{"formula": "amorphous InGaO_x (In/Ga = 1/2)", "case": "O atom (neighbours Ga at 1.86 Å (which has 4 O), Ga at 1.89 Å (5 O), In at 2.10 Å (5 O); 2.72 Å from the defect) at an O vacancy (charge 0; the missing O was bonded to 2 Ga; nearest metals Ga at 1.6 Å, Ga at 1.7 Å, Ga at 2.6 Å, In at 3.3 Å and In at 3.5 Å)", "xc": "LAK on r²SCAN geometries", "remark": "such values missed their lab check; a learned potential made the glass", "¹⁷O C_Q [MHz]": 5.12, "asymmetry parameter η of the electric field gradient tensor": 0.58}
{"formula": "HCOOH* → HCOO* + H* on Mo(321) precovered with 1.2 C6H6/nm²", "case": "1.67 nm² surface supercell", "xc": "r²SCAN+rVV10//rev-vdW-DF2", "remark": "not checked against measurements", "reaction energy at infinite separation of the adsorbed species [eV]": -1.48}
{"formula": "amorphous 1:4:1 indium-gallium-zinc oxide", "case": "Ga atom (neighbours O at 1.82, 1.85, 1.88 and 1.88 Å; nearest metal Zn at 2.81 Å), undefected host, quenched structure no. 6", "xc": "HSE06 ΔSCF on r²SCAN geometries", "remark": "not checked against measurements; a learned potential made the glass", "Ga 2p XPS binding energy shift vs. the mean over Ga atoms in the defect-free film [eV]": -0.16}
{"formula": "amorphous In-Zn oxide (In:Zn = 1:1)", "case": "O atom (bonded to 1 In and 2 Zn; 2.92 Å from the defect) at an O vacancy holding one H (charge +1; as H on metal; the missing O was bonded to 1 In and 2 Zn; nearest metals Zn at 1.8 Å, In at 2.1 Å, Zn at 2.4 Å, Zn at 3.4 Å and Zn at 3.5 Å)", "xc": "LAK on r²SCAN geometries", "remark": "such values missed their lab check; a learned potential made the glass; the structure isn't a minimum in HSE06", "¹⁷O C_Q [MHz]": 4.42}
{"formula": "baddeleyite (zirconium oxide)", "case": "Sc atom occupying a Zr lattice site (Sc_{Zr}), charge 0, spin 1/2, about C1 symmetry, nucleus: Sc with 7 O at 2.06 to 2.35 Å, part of the defect, 2.2 Å from the atom with the most spin", "xc": "HSE06 hybrid DFT", "remark": "transition-metal guests' couplings missed their lab check; a lower, rearranged state exists", "⁴⁵Sc isotropic hfc constant [MHz]": -12.2, "axial ⁴⁵Sc HFC parameter b (A_∥ = A_iso + 2b) [MHz]": -0.28}
{"formula": "the reaction Ni(tmeda)(C2H5)Cl* + H* → Ni(tmeda)Cl* + C2H6* on Al-terminated Ni2Al3(10-11)", "case": "tmeda: tetramethylethylenediamine", "xc": "harmonic transition-state theory on optB88-vdW//rev-vdW-DF2", "remark": "the same calculation in rev-vdW-DF2 missed its lab check on barriers; a bond is so stretched that an adsorbate may be little more than its pieces; a pose with a barely broken bond is lower", "log10 k_fwd (s⁻¹ per site, unit coverages) at 200 °C": -3.0, "log10 k_fwd (s⁻¹ per site, unit coverages) at 300 °C": 0.0, "log10 k_fwd (s⁻¹ per site, unit coverages) at 400 °C": 2.1}
{"formula": "WBr adsorbate on a tetragonal WSi2(112) slab with Si termination and a pre-existing Si adlayer of 14.5 atoms/nm²", "case": "1.24 nm² surface supercell", "xc": "rev-vdW-DF2", "remark": "the surface itself rearranges; the layer rearranges into a lower form than its reference; the search may have missed a lower arrangement of the layer", "shortest W–Si bond length between adsorbate and surface [angstrom]": 2.44, "minimum W(ads)-W(surf) bond distance [angstrom]": 3.33, "tungsten–bromine bond length in the adsorbate [angstrom]": 2.47}
{"formula": "TeO2 in non-crystalline form", "case": "reaction Te-O + NH3 → Te-NH2 + H-O of one molecule with one Te-O bond, site-averaged over 3 representative bonds", "xc": "PBE0-D3(BJ) on r²SCAN+rVV10 geometries", "remark": "barely checked against measurements; a learned potential made the glass; probably about 0.2 eV too low, to judge by coupled cluster on molecules; many such bonds gave no path; at some sites the attacked bond doesn't fully break; at some sites a higher saddle may lie on the way; at some sites it includes the molecule's move from another atom, where it may react more easily", "barrier to reaction from the molecule's energetically most favourable state beside the bond [eV]": 1.74}
{"formula": "wurtzite aluminium nitride", "case": "complex formed by a Ge atom occupying an Al lattice site and a C atom occupying a N lattice site (Ge_{Al}–C_{N}), charge state 0, Cs symmetry", "xc": "RPBE at r²SCAN's lattice", "length of the defect's C-Ge bond [angstrom]": 1.852}
{"formula": "oxygen interstitial close to the amorphous ZrO2/amorphous SiO2 interface", "case": "on the a-ZrO2 side, 0.8 Å from interface 1, bonds: 2 O at charge +2, 3 Zr at charge -2", "xc": "HSE06 hybrid DFT", "remark": "one site in one model; the defect moves or rebonds away from this site; not converged with the cell's size; its depth differs with its charge; this method missed its lab check; includes rebonding", "ΔQ (0/-2) [amu^½ Å]": 23.4}
{"formula": "ligand exchange Ti(CH3CH(CH3)O)4 + Si2H6 → TiH(CH3CH(CH3)O)3 + CH3CH(CH3)OSiH2SiH3 in the gas phase", "xc": "ωB97X-D3(BJ)", "singlet TS entropy relative to isolated reactants (T = 298 K, p = 1 bar) [J/(mol K)]": -199.1, "ΔZPE‡ (singlet, relative to separated reactants) [kJ mol⁻¹]": 9.9}
{"formula": "amorphous InGaO_x (In/Ga = 3/1)", "case": "O atom (bonded to 4 In; 2.44 Å from the defect) at two interstitial H from a split H2 (charge 0; as one H on metal and a hydroxyl; the metals nearest to either H are In at 1.9 Å, In at 2.4 Å, Ga at 2.4 Å, In at 2.5 Å and In at 2.9 Å)", "xc": "LAK on r²SCAN geometries", "remark": "such values missed their lab check; a learned potential made the glass", "¹⁷O C_Q [MHz]": 2.33}
{"formula": "bare α-quartz SiO2(0001), closed by siloxane bridges", "case": "band of the C-H stretch of CH3 bonded to N (one mode per cell) at the reacting site after the step SiMe3(NMe2) → SiMe3* + NMe2*, 1.4 nm² supercell", "xc": "rev-vdW-DF2", "remark": "such values missed their lab check in r2SCAN+rVV10; the product may have lower forms", "harmonic frequency [cm-1]": 3087}
{"formula": "wurtzite gallium(III) nitride", "sg": "P6_3mc", "case": "complex formed by a Ga vacancy and a Be atom occupying a Ga lattice site (V_{Ga}–Be_{Ga}), charge -2, spin 1, about C1 symmetry, nucleus: Ga with 4 N at 1.92 to 1.99 Å, 3.74 Å from the atom with the most spin", "xc": "r²SCAN on HSE06 geometries", "⁶⁹Ga quadrupole coupling constant [MHz]": 20.3, "site spin magnetisation (Voronoi-cell integration) [electrons]": -0.007}
{"formula": "bare Pd(111)", "case": "C atom (bonded to 3 H and C; one of 2 alike) of intact adsorbed acetylacetone (enol), coverage 0.95 per nm²", "xc": "r²SCAN ΔSCF on r²SCAN+rVV10 geometries", "remark": "its lab check passed, but had no case like this", "C 1s core-level binding energy (CLBE, Fermi-level reference, aligned to one measured peak) [eV]": 284.31}
{"formula": "O vacancy with added H and F near the interface of orthorhombic Hf0.5Zr0.5O2(100) on amorphous SiO2", "case": "0.3 Å beyond interface 1, inside orthorhombic Hf0.5Zr0.5O2", "xc": "r2SCAN meta-GGA", "remark": "one site in one model; not checked against measurements", "passivation reaction energy (negative if exothermic) exchanging atoms with H2 molecules and F2 molecules (Fermi level at mid-gap of orthorhombic Hf0.5Zr0.5O2) [eV]": -4.26, "passivation reaction energy (negative if exothermic) from HF (Fermi level at mid-gap of orthorhombic Hf0.5Zr0.5O2) [eV]": -1.45}